Calculated properties

loss of one I atom from adsorbed SiClI to the surface, forming SiCl* and I*, on Si-terminated TaSi₂(101̄2) by harmonic transition-state theory on RPBE//rev-vdW-DF2 => lg(k_fwd/s⁻¹) at 200 °C 11.9, lg(k_fwd/s⁻¹) at 300 °C 12.1, lg(k_fwd/s⁻¹) at 400 °C 12.1
defect complex of an oxygen vacancy and an added hydrogen atom near the a-SiO₂/a-InGaZnO₄ heterointerface (model 2), 0.5 Å into the amorphous InGaZnO4 from interface 2 by TASK (remark: one site in one model; the passivant doesn't stay bonded at the defect; includes a wider rearrangement of the stack; the same calculation in HSE06 missed its lab check) => thermodynamic transition level ε(+3/+1) relative to the valence band maximum of amorphous InGaZnO₄ 1.39 eV